When the (11-21) surface of Fe2P-type Pt2Ge (P-62m) is calculated with RPBE, the adsorption energy of atomic hydrogen at the GGA-RPBE level is -0.45 eV, the ΔE$_{ads}$(OH) at the RPBE level is 0.40 eV and the H adsorption energy minus OH adsorption energy (RPBE) is -0.85 eV.
We ran RPBE on the (100) surface of MgZn3Te4 (P-43m) (remark: relaxed again to a volume 9% larger than its try's) and found that its adsorption energy of atomic hydrogen at the GGA-RPBE level is 1.41 eV.
When Ag3In2 (P-3m1) is calculated with RPBE (remark: relaxed again to a volume 9% larger than its try's), the adsorption energy of atomic hydrogen at the GGA-RPBE level is 0.50 eV.
When a (101) slab of L10 MnPd (P4/mmm, #123) is calculated with RPBE, the adsorption energy of atomic hydrogen at the GGA-RPBE level is -0.26 eV, the adsorption energy of atomic sulfur at the GGA-RPBE level is -1.635 eV and the RPBE adsorption energy difference E$_{ads}$(H) − E$_{ads}$(S) is 1.38 eV.
We ran RPBE on the (110) surface of Rh2ZnGe (Fm-3m) and found that its adsorption energy of atomic hydrogen at the GGA-RPBE level is -0.31 eV, its adsorption energy of atomic sulfur at the GGA-RPBE level is -1.03 eV and its RPBE adsorption energy difference E$_{ads}$(H) − E$_{ads}$(S) is 0.71 eV.
When a (100) slab of Y$_{4}$CoSe$_{3}$ (Pm$\bar{3}$m, #221) is calculated with RPBE, the adsorption energy of atomic hydrogen at the GGA-RPBE level is -0.87 eV, the ΔE$_{ads}$(OH) at the RPBE level is -1.43 eV and the H adsorption energy minus OH adsorption energy (RPBE) is 0.56 eV.
When a (02$\bar{2}$3) slab of Ti$_{2}$Mn$_{4}$Al$_{3}$ (P$\bar{3}$m1, #164) is calculated with RPBE, the adsorption energy of atomic hydrogen at the GGA-RPBE level is -0.556 eV.
When a (001) slab of calcium ferrite-type NaTi$_{2}$O$_{4}$ is calculated with RPBE, the adsorption energy of atomic hydrogen at the GGA-RPBE level is 0.039 eV.
When a (001) slab of BaAl$_{2}$Si$_{2}$ (I4/mmm, #139) is calculated with RPBE, the adsorption energy of atomic hydrogen at the GGA-RPBE level is 0.23 eV.
When a (010) slab of TiCu$_{2}$ (Cmcm, #63) (slab: large) is calculated with RPBE, the adsorption energy of atomic hydrogen at the GGA-RPBE level is -0.377 eV.
When gasparite-(La) (lanthanum arsenate) is calculated with RPBE (remark: +0.37 eV on another face), the adsorption energy of atomic hydrogen at the GGA-RPBE level is 0.61 eV.
When stumpflite (PtSb) is calculated with RPBE, the adsorption energy of atomic hydrogen at the GGA-RPBE level is 0.07 eV, the adsorption energy of atomic sulfur at the GGA-RPBE level is 0.06 eV and the RPBE adsorption energy difference E$_{ads}$(H) − E$_{ads}$(S) is 0.01 eV.
We ran RPBE on a (10$\bar{1}$0) slab of Zr$_{3}$AsTe$_{3}$ (P6$_{3}$/m, #176) (slab: large) and found that its adsorption energy of atomic hydrogen at the GGA-RPBE level is -0.60 eV.
We ran RPBE on a (10$\bar{1}$) slab of Ti$_{3}$Nb$_{2}$Mo (P2$_{1}$/m, #11) (slab: large) and found that its adsorption energy of atomic hydrogen at the GGA-RPBE level is -0.91 eV, its ΔE$_{ads}$(OH) at the RPBE level is -1.886 eV and its H adsorption energy minus OH adsorption energy (RPBE) is 0.98 eV.
When a (0001) slab of Li$_{2}$Cu$_{3}$Zn (R$\bar{3}$m, #166) is calculated with RPBE (remark: relaxed again to a volume 8% larger than its try's), the adsorption energy of atomic hydrogen at the GGA-RPBE level is -0.154 eV, the ΔE$_{ads}$(CO) at the RPBE level is -0.60 eV and the H adsorption energy minus CO adsorption energy (RPBE) is 0.45 eV.
We ran RPBE on NiRh$_{3}$Zn$_{4}$ (P4/mmm, #123) and found that its adsorption energy of atomic hydrogen at the GGA-RPBE level is -0.50 eV, its ΔE$_{ads}$(OH) at the RPBE level is 0.20 eV and its H adsorption energy minus OH adsorption energy (RPBE) is -0.69 eV.